DFT results

Compound  Space group  System  Theory  Remark  Result
α-Al2O3  R-3c  La on Al's site next to La on Al's site, in its lowest form at each charge  r²SCAN  not checked against measurements  minimum principal component of the elastic dipole tensor for q = 0 (positive = expansive) 34.7 eV; intermediate eigenvalue of the elastic dipole tensor in charge state 0 (positive for lattice expansion) 67.3 eV; elastic dipole tensor, max. principal value (q = 0, > 0 for expansion) 70.9 eV
step MoF* → Mo* + F* on the Si-terminated Mo₃Si(110) surface with a Si precoverage of 14.8 nm⁻²  -  in-plane cell area 1.35 nm²  harmonic transition-state theory on r²SCAN+rVV10//rev-vdW-DF2  the same calculation in rev-vdW-DF2 missed its lab check on clean surfaces' barriers; the surface itself rearranges; the layer rearranges into a higher form than its reference, and a lower one may exist; an adsorbed state may be short-lived; the layer has a lower arrangement that the search missed; the barrier may be too high, as the path starts above the reactants' lowest state; the saddle has no imaginary mode on a rigid slab; a lower path, on which other bonds change too, may exist  log10 of the reverse rate constant in s⁻¹ at 300 °C, per site at unit coverages 7.2
single-layer MoS₂ loaded with 5.7 nm⁻² of added F  -  recoil ejection of MoF6S2 from the surface, single trajectory, recoil energy 0.5506 eV, whole MoF₆S₂ group kicked along the outward surface normal, 1 Mo–S bond to the surface, group's Mo atom 2.59 Å below the topmost atom, 1.40 nm² cell, 0 K  r²SCAN molecular dynamics  -  potential energy change at 86.5 fs 0.14 eV; potential energy change at 191.11 fs 0.28 eV; potential energy change at 338.22 fs 0.36 eV
wurtzite GaN  -  Li–S complex (Li_Ga–S_N), most stable geometry for each charge state  HSEsol  its two charges lie on unlike sites or axes; not checked against measurements  (0/−1) acceptor level above the valence band 0.76 eV; ∂(ε(0/-1) − E_VBM)/∂P -5 meV/GPa; ∂(E_CBM − ε(0/-1))/∂P 42 meV/GPa
hexagonal wurtzite-phase CdSe, space group P6₃mc (No. 186), with Ga on 6.25% of the Cd sites (1.1×10^21 cm^-3)  -  non-SOC calculation, ordered array of charge-neutral dopants, undoped r2SCAN+rVV10 cell parameters  HSE06 on r²SCAN geometries  this method missed its lab check; the Fermi level is uncertain  Fermi level position with respect to the valence band edge (E_F − E_v) 2.647 eV; blue shift of the absorption edge 1.150 eV
amorphous Ga2O3  -  O atom (bonded to 3 Ga; 3.76 Å from the defect) at an O vacancy (charge 0; the missing O was bonded to 4 Ga; nearest metals Ga at 2.0 Å, Ga at 2.1 Å, Ga at 2.3 Å, Ga at 2.3 Å and Ga at 3.1 Å)  r²SCAN  such values missed their lab check; a learned potential made the glass  C_Q(¹⁷O) 4.73 MHz; η (EFG) 0.40
reaction SiH3CH3* → CH3* + SiH3* on Co/Si-terminated CoSi(100) precovered with 1.9 (EtCp) per nm²  -  in-plane cell area 1.56 nm²  harmonic transition-state theory on optB88-vdW//rev-vdW-DF2  the same calculation in rev-vdW-DF2 missed its lab check on clean surfaces' barriers  log10 of the reverse rate constant in s⁻¹ at 300 °C, per site at unit coverages 3.7; log10 of the reactive sticking coefficient at 300 °C, neglecting site blocking by the layer -3.1
A-La₂O₃  -  Si–Zr complex (Si_La–Zr_La), charge +2, C1 but nearly Cs symmetry, local vibrational mode: the 3rd highest of 4 found about its light atoms, mainly a stretch of O-Si  RPBE at r²SCAN's lattice  its lab check passed, but had no case like this  harm. freq. 790 cm⁻¹
non-crystalline In-Ga oxide of metal composition In:Ga = 2:1  -  O atom (bonded to 1 In and 2 Ga; 2.77 Å from the defect) at interstitial H (charge -1; as a hydroxyl; nearest metals Ga at 2.5 Å, In at 2.6 Å, In at 2.7 Å, Ga at 2.8 Å and In at 3.5 Å)  LAK on r²SCAN geometries  such values missed their lab check; a learned potential made the glass; it may ionize in a larger cell; metals trap two of the electrons, and in HSE06 such forms are almost never as stable as charge +1; the sign means little, as η is near 1  C_Q(¹⁷O) -3.20 MHz
P63mc phase of ZnO incorporating 1.2×10²¹ Pb atoms per cm³ in place of 2.78% of its Zn atoms  -  periodic dopants in charge state q = 0, undoped lattice parameters from r2SCAN, w/o SOC  r²SCAN  not checked against measurements; one dopant per cell can't show mixed charge states  number of delocalized host-band carriers per dopant atom 0.00
shorted capacitor of polar (Pca21) ZrO2 (001) on Ti-ended TiN(111) and under Mo(110)  -  8 cation planes thick, rock-salt TiN and bcc Mo strained to fit the film, abrupt single-domain model, polarization counted from cubic fluorite, at the top electrode  r²SCAN+rVV10  this method missed its lab check; a band edge is near the Fermi level in r2SCAN+rVV10, so carriers may spill into the film; includes any change in the interface's bonding  effective electrode screening length (λ_eff) -0.015 angstrom
bare, unpassivated (110) InP  -  N atom (bonded to 3 H, and to In of the surface) of intact adsorbed NH3, coverage = 0.68/nm2  HSE06 ΔSCF on r²SCAN+rVV10 geometries  its lab check passed, but had no case like this  N 1s BE (vs. E_vac of the adsorbate-free surface, one-point calibration to experiment) 405.14 eV
wurtzite AlN  P63mc  Be on Al's site next to Ge on Al's site, charge +1, spin 1/2, about C1 symmetry, nucleus: Al with 4 N at 1.87 to 1.90 Å, 1.89 Å from the atom with the most spin  PBEsol on HSE06 geometries  the isotropic part lacks core polarization  isotropic ²⁷Al HFCC -20.7 MHz; ²⁷Al anisotropic hyperfine constant b (A∥ = a + 2b) 0.74 MHz
Co diffusing along the Σ11 (113)[11̄0] STGB of fcc Ir  -  -  r²SCAN  this method missed its lab check  E_m of the substitutional Co–Ir vacancy pair along [11̄0] 1.32 eV; E_m of the substitutional Co–Ir vacancy pair along [332̄] 2.44 eV
the aqueous cleavage of the Si-Br bond of Si(SiH3)3-Br (a cluster model of silicon after a halogen's etch) by water (helped by H3PO4)  -  3 further explicit waters, etchant at 1 mol/L, associative path  ωB97M-V/C-PCM//B3LYP-D4  this method missed its lab check; the change with temperature is unreliable; another of the molecules may react from a side branch more easily; rough, as its top isn't a saddle  per-bond log10 TST rate (rate in s⁻¹) for 1 M etchant at T = 80 °C 6.0; per-bond log10 TST rate (rate in s⁻¹) for 1 M etchant at T = 160 °C 5.2
anion-doped polar o-ZrO₂ with 3.12% of the anion sites occupied by N and 1.56% of the O sites vacant as charge compensation  -  lattice-matched to the (001) plane of the polar phase at 0% biaxial strain, in its own lowest-energy orientation, Zr₃₂O₆₁N₂ supercell  r²SCAN+rVV10  not checked against measurements  energy above the polar Pca2_1 film 0.0 meV per formula unit